Computed values

## Ge2SnSi5 (Cm)
r2SCAN+rVV10 results
remark: doubtful: it includes the strain energy of another functional's geometry
E_mix (ref. GeSi₃ and GeSn₃, both Cmme): 55.84 meV per atom